{"formula": "CaYMg2", "sg": "Fm-3m", "xc": "r2SCAN", "nearest neighbours (Ca–Mg) [Å]": 3.36, "nearest neighbours (Y–Mg) [Å]": 3.36}
{"formula": "W5RuIr4", "sg": "P4/mmm", "xc": "r2SCAN", "nearest neighbours (W–Ru) [Å]": 2.73, "nearest neighbours (W–Ir) [Å]": 2.75}
{"formula": "YSc2ZrAs4", "sg": "P2/m", "xc": "r2SCAN", "nearest neighbours (Sc–As) [Å]": 2.71, "nearest neighbours (Zr–As) [Å]": 2.77, "nearest neighbours (Y–As) [Å]": 2.83}
{"formula": "Hf3NbRu2", "sg": "P4/mmm", "xc": "r2SCAN", "nearest neighbours (Hf–Ru) [Å]": 2.80, "nearest neighbours (Hf–Nb) [Å]": 2.98}
{"formula": "Sc2Pd2Zn3", "sg": "C2/m", "xc": "r2SCAN", "nearest neighbours (Zn–Zn) [Å]": 2.56, "nearest neighbours (Pd–Zn) [Å]": 2.59, "nearest neighbours (Sc–Pd) [Å]": 2.72}
{"formula": "Ra3Am2O7", "sg": "I4/mmm", "xc": "r2SCAN", "nearest neighbours (Am–O) [Å]": 2.19, "nearest neighbours (Ra–O) [Å]": 2.69}
{"formula": "ordered Sr0.375Ca0.625", "sg": "P4mm", "xc": "r2SCAN", "nearest neighbours (Ca–Ca) [Å]": 3.90, "nearest neighbours (Sr–Ca) [Å]": 4.02, "nearest neighbours (Sr–Sr) [Å]": 4.11}
{"formula": "PtAg2Au9", "sg": "P4/mmm", "xc": "r2SCAN", "nearest neighbours (Au–Au) [Å]": 2.87, "nearest neighbours (Pt–Au) [Å]": 2.87, "nearest neighbours (Ag–Au) [Å]": 2.90}
{"formula": "Mg2InMoO6", "sg": "P1", "xc": "r2SCAN+U", "nearest neighbours (Mo–O) [Å]": 1.84, "nearest neighbours (Mg–O) [Å]": 1.99, "nearest neighbours (In–O) [Å]": 2.08}
{"formula": "ZnBeCr4S8", "sg": "F-43m", "xc": "r2SCAN", "nearest neighbours (Be–S) [Å]": 2.17, "nearest neighbours (Zn–S) [Å]": 2.30, "nearest neighbours (Cr–S) [Å]": 2.38}
{"formula": "LiGaPo2", "sg": "I-42d", "xc": "r2SCAN+rVV10", "nearest neighbours (Ga–Po) [Å]": 2.72, "nearest neighbours (Li–Po) [Å]": 2.81}
{"formula": "C16H20CoN14S2", "sg": "P-1", "xc": "r2SCAN+rVV10", "nearest neighbours (C–H) [Å]": 1.08, "nearest neighbours (C–N) [Å]": 1.18, "nearest neighbours (C–S) [Å]": 1.62, "nearest neighbours (Co–N) [Å]": 2.05}
{"formula": "HfPd4Al3", "sg": "R-3m", "xc": "r2SCAN", "nearest neighbours (Pd–Al) [Å]": 2.58, "nearest neighbours (Hf–Pd) [Å]": 2.76}
{"formula": "ordered Ge0.1875Si0.8125", "sg": "P1", "xc": "r2SCAN", "nearest neighbours (Si–Si) [Å]": 2.35, "nearest neighbours (Ge–Si) [Å]": 2.39}
{"formula": "LiLaPt2Ge2", "sg": "P-3m1", "xc": "r2SCAN", "nearest neighbours (Pt–Ge) [Å]": 2.52, "nearest neighbours (Li–Pt) [Å]": 2.67, "nearest neighbours (La–Ge) [Å]": 3.16}
{"formula": "Pt4Zn4Ga3", "sg": "Immm", "xc": "r2SCAN", "nearest neighbours (Pt–Ga) [Å]": 2.55, "nearest neighbours (Pt–Zn) [Å]": 2.60}
{"formula": "C6H4Cl2CuN2S", "sg": "P2_1/m", "xc": "r2SCAN+rVV10", "nearest neighbours (C–H) [Å]": 1.08, "nearest neighbours (C–N) [Å]": 1.35, "nearest neighbours (N–S) [Å]": 1.62, "nearest neighbours (Cu–N) [Å]": 2.03, "nearest neighbours (Cu–Cl) [Å]": 2.28}
{"formula": "Zr6MoTe2", "sg": "P-62m", "xc": "r2SCAN", "nearest neighbours (Zr–Mo) [Å]": 2.70, "nearest neighbours (Zr–Te) [Å]": 3.01}
{"formula": "IrPTe", "sg": "P2_1/c", "xc": "r2SCAN", "nearest neighbours (Ir–P) [Å]": 2.36, "nearest neighbours (P–Te) [Å]": 2.56}
{"formula": "Co2Ir", "sg": "C2/m", "xc": "r2SCAN", "nearest neighbours (Co–Co) [Å]": 2.45, "nearest neighbours (Co–Ir) [Å]": 2.58}
{"formula": "Nb2AuZn", "sg": "P2_1/m", "xc": "r2SCAN", "nearest neighbours (Nb–Zn) [Å]": 2.67, "nearest neighbours (Au–Zn) [Å]": 2.69}
{"formula": "CaMo3(BO3)4", "sg": "C2", "xc": "r2SCAN+U", "nearest neighbours (B–O) [Å]": 1.34, "nearest neighbours (Mo–O) [Å]": 2.00, "nearest neighbours (Ca–O) [Å]": 2.38}
{"formula": "La4ON2", "sg": "R-3m", "xc": "r2SCAN+rVV10", "nearest neighbours (La–N) [Å]": 2.56, "nearest neighbours (La–O) [Å]": 2.63}
{"formula": "NOClF4", "sg": "I4cm", "xc": "r2SCAN+rVV10", "nearest neighbours (N–O) [Å]": 1.08, "nearest neighbours (Cl–F) [Å]": 1.74}
{"formula": "Ba2Ag3Al4Ge", "sg": "P-4m2", "xc": "r2SCAN", "nearest neighbours (Ag–Al) [Å]": 2.69, "nearest neighbours (Al–Ge) [Å]": 2.69, "nearest neighbours (Ba–Al) [Å]": 3.51}
{"formula": "Ti4SnN2Se", "sg": "P-6m2", "xc": "r2SCAN", "nearest neighbours (Ti–N) [Å]": 2.11, "nearest neighbours (Ti–Se) [Å]": 2.62, "nearest neighbours (Ti–Sn) [Å]": 2.95}
{"formula": "MnIrCuGa", "sg": "F-43m", "xc": "r2SCAN", "nearest neighbours (Ir–Cu) [Å]": 2.59, "nearest neighbours (Mn–Ga) [Å]": 2.59}
{"formula": "Pu2F5", "sg": "Ibam", "xc": "r2SCAN+U", "nearest neighbours (Pu–F) [Å]": 2.45}
{"formula": "copper dialuminide", "sg": "I4_1/amd", "xc": "r2SCAN", "nearest neighbours (Cu–Al) [Å]": 2.58}
{"formula": "Y2MnHfO6", "sg": "P2_1/c", "xc": "r2SCAN+U", "nearest neighbours (Hf–O) [Å]": 2.06, "nearest neighbours (Mn–O) [Å]": 2.13, "nearest neighbours (Y–O) [Å]": 2.22}
{"formula": "La5FeAu2", "sg": "Pbam", "xc": "r2SCAN", "nearest neighbours (La–Fe) [Å]": 2.45, "nearest neighbours (La–Au) [Å]": 3.12}
{"formula": "CaSiF6·2H2O", "sg": "P2_1/c", "xc": "r2SCAN", "nearest neighbours (H–O) [Å]": 0.97, "nearest neighbours (Si–F) [Å]": 1.68, "nearest neighbours (Ca–F) [Å]": 2.31}